At the PBE level, wurtzite CdS (-0.75% biaxial strain parallel to (0001)) shows a strain energy per atom of 0.830 meV atom⁻¹ and an avg. in-plane stress (+ = tension) of -0.659 GPa. At the optB88-vdW level, HfZrSi2O8 (I-4m2) (-3% biaxial strain in the (001) plane) shows a strain energy per atom of 26.12 meV atom⁻¹ and an avg. in-plane stress (+ = tension) of -13.39 GPa. At the r2SCAN level, tetragonal MnCo (P4/mmm, #123) (-3% biaxial strain parallel to (110)) (remark: doubtful: it includes the strain energy of another functional's geometry) shows a strain energy per atom of 93.36 meV atom⁻¹. According to LDA, orthorhombic ordered Sn0.5Si0.5O2 (Cmmm, #65) (-1% [100] uniaxial strain) has a strain energy per atom of 1.387 meV atom⁻¹ and a σ_uniaxial (tensile > 0) of -4.380 GPa. According to r2SCAN, zinc-blende InAs (F-43m) (+1.5% biaxial strain in the (110) plane) has a strain energy per atom of 4.259 meV atom⁻¹ and an avg. in-plane stress (+ = tension) of 1.588 GPa. At the AM05 level, monoclinic ordered W0.5Mo0.5Si2 (P2, #3) (+1.5% biaxial strain parallel to (100)) shows a strain energy per atom of 9.592 meV atom⁻¹ and an avg. in-plane stress (+ = tension) of 7.654 GPa. According to PET-MAD-S 1.6 (machine-learned potential), an atomically thin sheet of GeSb2Te4 (-0.75% in-plane biaxial strain) has a strain energy per atom of 0.714 meV atom⁻¹ and a mean in-plane stress (σ_xx + σ_yy)/2 (negative in compression) of -0.698 N/m. At the RPBE level, cubic Cs3AlF6 (+2% uniaxial deformation along [111], cell otherwise fixed) shows a strain energy per atom of 0.663 meV atom⁻¹ and a σ_uniaxial (tensile > 0) of 0.425 GPa. According to PBEsol, In4AlGaAs2Sb4 (Cm) (+0.5% biaxial strain in the (010) plane) has a strain energy per atom of 0.433 meV atom⁻¹ and an avg. in-plane stress (+ = tension) of 0.475 GPa. At the EAM (force field) level, orthorhombic Ti3MoAl8 (Amm2, #38) (-1.5% [100] uniaxial strain) shows a strain energy per atom of 0.406 meV atom⁻¹ and a σ_uniaxial (tensile > 0) of -0.529 GPa. According to PET-OMat-S (machine-learned potential), rhombohedral ordered Si0.5Ge0.5 (R-3m, #166) (-2% [11-20] uniaxial strain) has a strain energy per atom of 3.854 meV atom⁻¹ and a σ_uniaxial (tensile > 0) of -2.786 GPa. According to PET-OMAD-S (machine-learned potential), monoclinic ordered YSc0.5In0.5N2 (Cm, #8) (-2% biaxial strain parallel to (001)) has a strain energy per atom of 11.69 meV atom⁻¹ and an avg. in-plane stress (+ = tension) of -7.407 GPa. According to PET-MAD-S 1.6 (machine-learned potential), rhombohedral GaAlO3 (R3c, #161) (-0.5% biaxial strain parallel to (0001)) has a strain energy per atom of 0.741 meV atom⁻¹ and an avg. in-plane stress (+ = tension) of -2.693 GPa. At the PBE level, Sn3C2Ge (I-4m2) (+1.5% uniaxial strain along [110]) shows a strain energy per atom of 1.238 meV atom⁻¹ and a σ_uniaxial (tensile > 0) of 1.502 GPa. At the PET-OMat-S (machine-learned potential) level, WTiO4 (P21/c) (-2% uniaxial strain along [100]) shows a strain energy per atom of 2.951 meV atom⁻¹ and a σ_uniaxial (tensile > 0) of -3.617 GPa. At the rigid-ion Morse (force field) level, trigonal MgZn5O6 (P3m1, #156) (+2% [1-100] uniaxial strain) shows a strain energy per atom of 1.455 meV atom⁻¹ and a σ_uniaxial (tensile > 0) of 2.026 GPa.